First-principles data

compound & system & functional & remark & mean initial-state O 1s binding-energy shift (relative to the same atoms without the defect) [eV] \\
\hline
a-InGaO (In:Ga = 1:1) & 11 non-hydroxyl O atoms (those within 4 Å of the defect) at interstitial H (charge +1; as a hydroxyl; nearest metals In at 2.7 Å, Ga at 2.7 Å, In at 2.7 Å, Ga at 2.8 Å and In at 2.9 Å) & r2SCAN & not checked against measurements; a learned potential made the glass; includes a lasting rearrangement of the glass; without the cell's charged background, about 0.2 eV higher per unit of positive charge & 0.12 \\